Computed values

When a Si dangling bond (backed by three N) with Sb in place of the Si near the interface of SiO2 on Si3N4 (6.8 Å into the amorphous Si3N4 from interface 1) is calculated with HSE06 (remark: one site in one model; a metastable level; the defect moves or rebonds away from this site; this method missed its lab check), the transition level above valence band of amorphous Si3N4 (-1/-2) is 2.52 eV.